formula  space group  functional  calculated energy band gap [eV]
Rb2Cd2AsBi  P4mm  TPSSh  0.37